{"formula": "anatase TiO2", "sg": "I41/amd", "xc": "r2SCAN+U", "magnetic moment [Bohr magnetons per atom]": 0.00}
{"formula": "magnesium metasilicate (MgSiO3)", "sg": "Cmme", "xc": "r²SCAN", "bulk elastic modulus [GPa]": 132, "experiment": "MgSiO3 (perovskite type, Pnma): bulk modulus 260 GPa"}
{"formula": "PtAu2ZrO5 (platinum gold zirconium oxide)", "sg": "C2", "xc": "r²SCAN", "formation energy per atom [eV per atom]": -1.33}
{"formula": "Y2ZrN2S2", "sg": "P21/m", "xc": "r2SCAN+rVV10", "formation energy per atom [eV per atom]": -2.17}
{"formula": "CuAl2PN4(0 0 1) slab", "sg": "Pnma", "xc": "r²SCAN", "surface formation energy [J m⁻²]": 2.03}
{"formula": "scandium(III) selenide (Sc2Se3)", "sg": "Immm", "xc": "the learned potential PET-MAD, at its own relaxed structure and not DFT's", "equilibrium volume predicted by a machine-learned interatomic potential [Å³/atom]": 24.48, "formation energy from a machine learning potential at its own optimized geometries [eV per atom]": -1.946, "MLIP energy above competing phases (MLIP-relaxed structures) [meV atom⁻¹]": 33}
{"formula": "LiCa4B3N6", "sg": "Im-3m", "xc": "r²SCAN", "magnetic moment [Bohr magnetons per atom]": 0.00}
{"formula": "SrLa3SbSe4", "sg": "P21/m", "xc": "r²SCAN", "formation energy per atom [eV per atom]": -2.13}
{"formula": "Mo3PN4", "sg": "P3m1", "xc": "r2SCAN+rVV10", "V/N [Å³/atom]": 10.4}
{"formula": "BaTi3Ga5", "sg": "Cm", "xc": "r²SCAN", "formation energy per atom [eV per atom]": -0.49}
{"formula": "Ruddlesden–Popper Sr3V2O7", "sg": "I4/mmm", "xc": "r2SCAN+U", "remark": "not an altermagnet", "transport spin polarization for the optimal current direction [%]": 0.00, "maximum altermagnetic spin splitting [eV]": 0.00, "average altermagnetic (AM) splitting of opposite-spin bands [eV]": 0.000}
{"formula": "Al3O4 (aluminum oxide)", "sg": "P-3", "xc": "r²SCAN", "V/N [Å³/atom]": 9.0}
{"formula": "La4O5 (lanthanum oxide)", "sg": "P-3m1", "xc": "r²SCAN", "V/N [Å³/atom]": 18.5}
{"formula": "BaB5O7N", "sg": "Pna21", "xc": "r²SCAN", "mass density [g/cm3]": 4.51, "energy above the lowest-energy combination of other phases [meV atom⁻¹]": 46, "atomization energy per atom [eV per atom]": 6.63}
{"formula": "Ti3O4", "sg": "P42/mnm", "xc": "r2SCAN+U", "bulk elastic modulus [GPa]": 159}
{"formula": "cubic potassium hexahydridosilicate", "xc": "r²SCAN", "mass density [g/cm3]": 1.60, "energy above the lowest-energy combination of other phases [meV atom⁻¹]": -84, "atomization energy per atom [eV per atom]": 2.52}
{"formula": "SrCu2F6 (strontium copper fluoride)", "sg": "Pmn21", "xc": "r²SCAN", "formation energy per atom [eV per atom]": -2.58}
{"formula": "La3Co2Pd18Si6 (lanthanum cobalt palladium silicide)", "sg": "Immm", "xc": "r²SCAN", "V/N [Å³/atom]": 16.1}
{"formula": "Sc2TiSnO6 (scandium titanium tin oxide)", "sg": "P63/mcm", "xc": "r2SCAN+rVV10", "V/N [Å³/atom]": 14.7}
{"formula": "Fe2Ru3Ga", "sg": "P-3m1", "xc": "r²SCAN", "magnetic moment [Bohr magnetons per atom]": 0.00}
{"formula": "Ag2ZnRuO4 (silver zinc ruthenium oxide)", "sg": "C2/c", "xc": "r²SCAN", "maximum local moment m_max [Bohr magnetons]": 1.14, "Js [T]": 0.00, "energetic preference for ferromagnetism over the lowest-lying alternative ordering [meV per magnetic atom]": -9}
{"formula": "ZnFeOCl3", "sg": "Pmmn", "xc": "the RPA on the spins' coupling (on r2SCAN+U's orbitals)", "energy of antiparallel relative to parallel spins in the random phase approximation [meV per magnetic atom]": -132}
{"formula": "Na13Sn4TcO18 (sodium tin technetium oxide)", "sg": "C2", "xc": "HSE06", "theoretical Eg [eV]": 1.32}
{"formula": "Hf6AlP2 (hafnium aluminum phosphide)", "sg": "Pnnm", "xc": "r2SCAN+rVV10", "magnetic moment [Bohr magnetons per atom]": 0.00}